formula  system  method  remark  distance from Li to Si (the 7th nearest Si among the neighbors of Li and of its starting site) [Å]  stretching force constant between Li and Si (the 7th nearest Si among the neighbors of Li and of its starting site) [eV/Å²]
β-SiC  Li atom occupying a C lattice site (Li(C)), q = +3, off-site relaxation to a geometry resembling Li_i + neighboring vacancy  DFT-PBEsol  from a small supercell, whose images affect the defect strongly  3.74  -0.1